Task: estimate the PET-OMat-S (machine-learned potential) result for IrMoO5 (Amm2) (-2.4% biaxial strain in the (001) plane).
Answer: volume per atom 12.9 Å³/atom

Q: What does PBE give for monoclinic GaAlO3?
A: The average nearest-neighbor distance at the 6-coordinate Ga site is 2.240 Å.

Q: What does PBEsol give for InCu3O2 (R-3m) ((0001) plane strained biaxially by +3.6%, remaining dimensions unchanged)?
A: The average nearest-neighbor distance is 1.961 Å, the shortest In nearest-neighbour distance is 2.586 Å and the maximum first-shell bond length around indium is 2.586 Å.

Task: estimate the LAK result for TaWGe (P3m1).
Answer: density of states within about 0.2 eV of the Fermi energy 0.431 states/eV per atom and mean Fermi velocity ⟨vF⟩ 5.465 10⁵ m/s

Q: What does revPBE give for Al2TaNbSe8 (C2/m) (remark: doubtful: it includes the strain energy of another functional's geometry)?
A: The enthalpy of formation is -0.54 eV atom⁻¹.

Q: What does MACE-MPA-0 (machine-learned potential) give for Pd4GeSi (C2/m) (remark: without LO-TO splitting)?
A: The maximum zone-center phonon frequency (no LO-TO splitting) is 296 cm-1.

Task: estimate the PBEsol result for TiIrNi2Si4 (Pm) (at the lattice parameters of TiIrPd2Si4).
Answer: calculated band gap 0.00 eV

Q: What does PET-OMat-S (machine-learned potential) give for Ba2ZrMnO6 (P4/mmm)?
A: The bulk modulus B is 133 GPa.

Q: What does GFN1-xTB (tight binding) give for Ge2SiC (P-4m2) ((100) plane strained biaxially by +2%, remaining dimensions unchanged)?
A: The density of states within about 0.2 eV of the Fermi energy is 0.101 states/eV per atom, the total energy per atom referenced to zero strain is 9.793 meV/atom and the mean in-plane stress (negative in compression) is 4.209 GPa.

Task: estimate the SCAN result for PbSi3C3Sn (P3m1).
Answer: density of states within about 0.2 eV of the Fermi energy 0.214 states/eV per atom

Task: estimate the PBEsol result for K2S3 (potassium trisulfide) (Cmc2_1) (biaxially strained by +1.5% in the (001) plane).
Answer: total energy per atom referenced to zero strain 1.465 meV/atom and mean in-plane stress (negative in compression) 0.586 GPa

Task: estimate the r2SCAN result for Al2AsSb (P3m1) (biaxially strained by -3% in the (0001) plane).
Answer: lowest q = 0 optical phonon frequency ν_opt (minus sign if imaginary) 36.14 cm-1

Q: What does PBEsol give for Zn5SSe2Te2 (Imm2) (-2.4% uniaxial deformation along [100])?
A: The hole effective mass mh* harmonically averaged over directions is 0.209 mₑ, the total energy per atom referenced to zero strain is 3.566 meV/atom and the σ (uniaxial, tension positive) is -1.915 GPa.

Task: estimate the PBEsol result for MnSe (manganese selenide) (P6_3/mmc) (under an applied pressure of 4 GPa) (remark: not the ground state).
Answer: total magnetic moment per atom 1.73 Bohr magnetons per atom

Q: What does PBE+D3(BJ) give for ScTaSe2Te2 (P3m1) (-1% uniaxial deformation along [11-20])?
A: The volume per atom is 24.6 Å³/atom.

Q: What does LDA give for HgMnSeTe (P3m1)?
A: The total magnetic moment per atom is 1.25 Bohr magnetons per atom.

Task: estimate the PBE result for SnPb2SeTe2 (Imm2).
Answer: mass per unit volume 7.171 g/cm3, average nearest-neighbor distance 3.037 Å, lattice constant a 4.527 Å, unit-cell edge length b 13.57 Å, lattice parameter c 6.541 Å and average nearest-neighbor distance at the 6-coordinate Pb site 3.227 Å

Q: What does HSE03 give for a 2D sheet of HfSeTe (+4.8% in-plane biaxial strain)?
A: The calculated minimum direct energy gap is 1.408 eV.

Task: estimate the r2SCAN result for Cs2SnI6 (Fm-3m) (-2% uniaxial strain along [001]).
Answer: total energy per atom referenced to zero strain 0.533 meV/atom and σ (uniaxial, tension positive) -0.173 GPa

Task: estimate the PBE result for tetragonal lead titanate (P4mm) (remark: doubtful: it relaxed to a cell whose proportions differ from the given one's by over 8%).
Answer: enthalpy of formation -2.30 eV atom⁻¹
Experimentally, it has a formation enthalpy of -286.5 kcal/mol, or -2.485 eV/atom (distorted CaTiO3 type, 298 K).

Task: estimate the r2SCAN result for Sn3Ge5 (Cm) (+4.5% shear deformation between [010] and [100]).
Answer: average nearest-neighbor distance 2.557 Å, shortest Sn nearest-neighbour distance 2.597 Å and maximum first-shell bond length around tin 2.737 Å

Task: estimate the PET-MAD-S 1.6 (machine-learned potential) result for WV3As4 (P-3m1).
Answer: enthalpy of formation -0.38 eV atom⁻¹

Task: estimate the PBE+U result for Na3V5O14 (P31m).
Answer: lattice constant a 8.767 Å and lattice parameter c 4.998 Å

Q: What does SevenNet-0+D3(BJ) (machine-learned potential) give for CdInAlO4 (R3m) (remark: without LO-TO splitting)?
A: The maximum zone-center phonon frequency (no LO-TO splitting) is 634 cm-1.